First-principles data

According to DFT (r2SCAN), the (0001) surface plane of Pt2Sn3 [P63/mmc, hexagonal] (t_film = 13.0 Å) has a surface formation energy of 0.83 J/m^2. At the DFT-PBE level, WSiC2 [P3m1, trigonal] shows a lattice constant a of 3.114 Å and a cell length c of 11.15 Å.